{"formula": "a-SiO2 (4.1 OH/nm²)", "case": "reaction [C8H17O3P]H* + MoCl5 → [C8H17O3P]MoCl4* + HCl at a full inhibitor layer of octylphosphonic acid (bound by OctPO3H2 + OH* → PC8H18O3* + H2O; 4.1 per nm²), less one molecule per cell,, 10 Pa gas pressure, 1.45 nm² cell", "xc": "transition-state theory on r²SCAN+rVV10", "remark": "not checked against measurements; a chelated product may be lower; from a constrained structure, not a true saddle; one patch of a glass that a learned potential made; the products lie above the transition state; the reference layer relaxed to a lower form; the slab has a lower form; with estimated vibrations", "log10 of the net turnover frequency in s⁻¹ at 250 °C, neglecting competing reactions": -5.9, "log10 of the net turnover frequency in s⁻¹ at 400 °C, neglecting competing reactions": -4.5, "log10 of the net turnover frequency in s⁻¹ at 550 °C, neglecting competing reactions": -3.7}